1. fluorinated m-HfO2(-111) at a coverage of 18.3 F atoms nm⁻², surface Hf atom (bonded to 4 F and O, and to 2 N of the adsorbate; 0.1 Å below the adsorbate-free surface's top heavy atom) beside intact adsorbed SiH(NMe2)3, coverage 0.76 × 10¹⁴ cm⁻²: PBEsol ΔSCF on r2SCAN+rVV10 geometries (remark: its lab check passed, but had no case like this; the surface is metastable, as it has a lower form; a bond of the surface opens; less sure for a transition metal in a compound) core-level Hf 4f7/2 binding-energy shift (relative to the substrate's own line) 1.05 eV